Computed values

DFT (r2SCAN) gives Rh2MoGa (space group P4/mmm) a density of electronic states at εF of 0.39 per eV per atom.
DFT (r2SCAN) predicts that Pd4AuTe (space group Cmmm) has a density of electronic states at εF of 0.44 per eV per atom.
DFT (r2SCAN) predicts that ScHf2Co4Si4 (space group Immm) has a density of electronic states at εF of 0.45 per eV per atom.
DFT (r2SCAN) gives Na3Ce2CrS6 (space group C2/m) a density of electronic states at εF of 0.35 per eV per atom.